With r2SCAN with HSE06's shift, we obtain for amorphous Al2O3-La2O3 (28 mol% La2O3, balance Al2O3) (remark: a learned potential made the glass) a n(633 nm) of 1.803.
Calculations on amorphous Ge50Te27Ga15Se8 with r2SCAN with HSE06's shift (remark: a learned potential made the glass) yield a n(1550 nm) of 4.369.
Calculations on amorphous Si80Zn12P8 oxide with r2SCAN+rVV10 (remark: a learned potential made the glass) yield a density (d) of 2.424 g/cm3, a tensile modulus of 53.8 GPa, a mean number of nearest neighbours around a cation of 3.94, a mean bond length ⟨d⟩ of 1.646 Å and a formation energy E_f of -2.78 eV/atom.
With r2SCAN with HSE06's shift, we obtain for amorphous Te28S27Se23Si22 (remark: a learned potential made the glass) a n(1550 nm) of 2.550.
With r2SCAN with HSE06's shift, we obtain for amorphous S85As15 (remark: a learned potential made the glass; this method failed a lab check: Tauc gap, between like materials) a calculated optical band gap (Tauc) of 2.31 eV.
Calculations on amorphous Se53.3Te28.7Si18 with hybrid DFT (HSE06) (remark: a learned potential made the glass) yield a calculated band gap (tail states excluded) of 1.92 eV.
With r2SCAN+rVV10, we obtain for amorphous Zn33Ge30In29Hf8 oxide (remark: a learned potential made the glass) a density (d) of 5.911 g/cm3, a tensile modulus of 90.6 GPa, a mean number of nearest neighbours around a cation of 4.84, a mean bond length ⟨d⟩ of 2.000 Å and a formation energy E_f of -1.89 eV/atom.
With r2SCAN with HSE06's shift, we obtain for amorphous Al2O3-SiO2 (43.9 mol% Al2O3, balance SiO2) (remark: a learned potential made the glass) a calculated optical band gap (Tauc) of 6.06 eV and a n(633 nm) of 1.575.
Calculations on amorphous Hf0.57Al0.26La0.17O1.11N0.45 with r2SCAN with HSE06's shift (remark: a learned potential made the glass) yield a calculated optical band gap (Tauc) of 3.86 eV and a n(633 nm) of 2.181.
With r2SCAN with HSE06's shift, we obtain for amorphous La2O3-doped Ta2O5 (23 mol% La2O3) (remark: a learned potential made the glass) a calculated optical band gap (Tauc) of 4.78 eV and a n(633 nm) of 2.093.
Calculations on amorphous Hf0.72Si0.28O1.71N0.19 with DFT (r2SCAN) (remark: a learned potential made the glass) yield a zero-frequency dielectric constant of 14.7.
With hybrid DFT (HSE06), we obtain for amorphous Al2O3-La2O3-SiO2 (34.7 mol% SiO2 and 30.6 mol% La2O3, balance Al2O3) (remark: a learned potential made the glass) a calculated electronic gap counting tail states of 5.48 eV.
With r2SCAN with HSE06's shift, we obtain for amorphous Ta2O5-Al2O3-ZrO2-SiO2 (29.3 mol% ZrO2, 14.6 mol% Al2O3 and 8.1 mol% SiO2, balance Ta2O5) (remark: a learned potential made the glass) a calculated optical band gap (Tauc) of 4.83 eV and a n(633 nm) of 2.029.
With DFT (r2SCAN), we obtain for amorphous Si0.39Sr0.39Ta0.22O1.19N0.35 (remark: a learned potential made the glass) an energy of formation of -2.647 eV/atom.
With DFT (r2SCAN), we obtain for amorphous La2O3/Al2O3-doped SiO2 (12.7 mol% La2O3 and 8.5 mol% Al2O3) (remark: a learned potential made the glass) a zero-frequency dielectric constant of 7.78.
Calculations on amorphous S61Ge21Te18 with r2SCAN with HSE06's shift (remark: a learned potential made the glass) yield a n(1550 nm) of 2.458.
Calculations on amorphous Hf53La27Zr20 oxide with r2SCAN+rVV10 (remark: a learned potential made the glass) yield a density (d) of 7.736 g/cm3, a tensile modulus of 127 GPa, a mean number of nearest neighbours around a cation of 6.57, a mean bond length ⟨d⟩ of 2.228 Å and a formation energy E_f of -3.75 eV/atom.
Calculations on amorphous GeO2-TiO2 (49 mol% TiO2, balance GeO2) with r2SCAN+rVV10 (remark: a learned potential made the glass) yield a density (d) of 3.841 g/cm3, a tensile modulus of 71.9 GPa, a mean number of nearest neighbours around a cation of 4.74, a mean bond length ⟨d⟩ of 1.839 Å and a formation energy E_f of -2.47 eV/atom.
With a learned potential, we obtain for amorphous Al0.55Si0.36La0.09O0.88N0.54 a mass per unit volume of 3.345 g/cm3, a number density of atoms of 82.38 atoms/nm³ and a mean cation co-ordination number of 4.446.
Calculations on amorphous Al2O3-Y2O3 (38 mol% Y2O3, balance Al2O3) with DFT (r2SCAN) (remark: a learned potential made the glass) yield a zero-frequency dielectric constant of 14.0.
Calculations on amorphous Ge43As27Te16Se14 with r2SCAN with HSE06's shift (remark: a learned potential made the glass) yield a n(1550 nm) of 4.304.
With r2SCAN with HSE06's shift, we obtain for amorphous B2O3/Li2O-doped SiO2 (10.2 mol% B2O3 and 9.6 mol% Li2O) (remark: a learned potential made the glass) a calculated optical band gap (Tauc) of 7.50 eV and a n(633 nm) of 1.485.
Calculations on amorphous Al2O3-SiO2 (48.5 mol% SiO2, balance Al2O3) with r2SCAN+rVV10 (remark: a learned potential made the glass) yield a density (d) of 2.846 g/cm3, a tensile modulus of 118 GPa, a mean number of nearest neighbours around a cation of 4.35, a mean bond length ⟨d⟩ of 1.754 Å and a formation energy E_f of -3.09 eV/atom.
With r2SCAN with HSE06's shift, we obtain for amorphous La52Hf26Ta22 oxide (remark: a learned potential made the glass) a calculated optical band gap (Tauc) of 5.24 eV and a n(633 nm) of 2.051.
With r2SCAN with HSE06's shift, we obtain for amorphous HfO2-TiO2-Lu2O3 (33 mol% TiO2 and 13.6 mol% Lu2O3, balance HfO2) (remark: a learned potential made the glass) a calculated optical band gap (Tauc) of 4.41 eV and a n(633 nm) of 2.156.
Calculations on amorphous Ti59Ge32Al9 oxide with r2SCAN with HSE06's shift (remark: a learned potential made the glass) yield a calculated optical band gap (Tauc) of 4.25 eV and a n(633 nm) of 2.074.
Calculations on amorphous Ga2O3-ZrO2 (29.1 mol% ZrO2, balance Ga2O3) with r2SCAN with HSE06's shift (remark: a learned potential made the glass) yield a n(633 nm) of 1.937.
With r2SCAN+rVV10, we obtain for amorphous Se54Ge27Sb19 (remark: a learned potential made the glass) a density (d) of 4.899 g/cm3, a tensile modulus of 21.9 GPa, a CN_avg of 2.76, a mean bond length ⟨d⟩ of 2.530 Å and a formation energy E_f of -0.146 eV/atom.
With r2SCAN+rVV10, we obtain for amorphous Al2O3-SiO2-ZrO2 (38.5 mol% SiO2 and 7.7 mol% ZrO2, balance Al2O3) (remark: a learned potential made the glass) a density (d) of 3.018 g/cm3, a tensile modulus of 126 GPa, a mean number of nearest neighbours around a cation of 4.47, a mean bond length ⟨d⟩ of 1.791 Å and a formation energy E_f of -3.15 eV/atom.
Calculations on amorphous C64Si25H6N5 at 2.289 g/cm³ with r2SCAN+rVV10 (remark: a learned potential made the glass) yield a tensile modulus of 192 GPa, a CN_avg of 3.41, a mean bond length ⟨d⟩ of 1.719 Å, a formation energy E_f of 0.332 eV/atom and a calculated pressure of -2.9 GPa.
With r2SCAN with HSE06's shift, we obtain for amorphous Se49Sb29Ge22 (remark: a learned potential made the glass; this method failed a lab check: Tauc gap, between like materials) a calculated optical band gap (Tauc) of 0.881 eV.
With DFT (r2SCAN), we obtain for amorphous As48Sb14Se38 (remark: a learned potential made the glass) a zero-frequency dielectric constant of 14.2.